Computed values

At the r2SCAN meta-GGA level, O on Se's site next to a vacancy of W in 2H-WSe2 (space group P63/mmc) (2H polytype, at the measured lattice, charge 0, Cs symmetry, atom: the defect's O, with 2 W as neighbours) (remark: the ground state's spin is unsure) shows a bond angle θ(W-O-W) of 99 °.